Calculated properties

## amorphous phase of InGaZnO4 (270 K/ps quench), O atom (neighbours Ga at 1.86 Å (which has 5 O), Ga at 1.87 Å (3 O), Zn at 1.95 Å (5 O); 3.23 Å from the defect) at an O vacancy (charge 0; the missing O was bonded to 1 In, 2 Ga and 1 Zn; nearest metals Ga at 1.5 Å, Zn at 1.7 Å, Ga at 2.4 Å, In at 2.5 Å and In at 3.5 Å)
r2SCAN with a full core hole results
remark: such values missed their lab check; a learned potential made the glass
defect-induced shift of the same atom's O K-edge onset: -0.42 eV
change in oxygen K-edge X-ray absorption centroid energy from that of the same atom without the defect: 0.06 eV